Computed values

## dissociation step *Mo(CO)2(NO) → *Mo(CO)2 + *NO on the (111) facet of Mo
harmonic transition-state theory on RPBE//rev-vdW-DF2 results
log10 of the rate constant of the forward reaction in s⁻¹ at 200 °C: 10.7
log10 of the rate constant of the forward reaction in s⁻¹ at 300 °C: 11.1
log10 of the rate constant of the forward reaction in s⁻¹ at 400 °C: 11.4
log10(k$_{rev}$/s⁻¹) at 300 °C, per site at unit coverages: 12.2

## aqueous-phase Si–O bond scission via O-attack of NH$_2$OH on the SiO$_2$ model cluster Si(OH)$_3$-OSiH$_3$, 3 additional explicit water molecules, 1 M etchant, associative mechanism
PBE0-D3(BJ)/SMD//B3LYP-D4 results
remark: this method missed its lab check; in ωB97M-V/SMD it lies below a neighboring minimum, so is no barrier from that side
G(TS2) − G(separated reactants) for H transfer at 25 °C: 82.9 kJ/mol
Gibbs free energy change from the isolated reactants to transition state 3 (silicon–oxygen bond scission) at 25 °C: 85.8 kJ/mol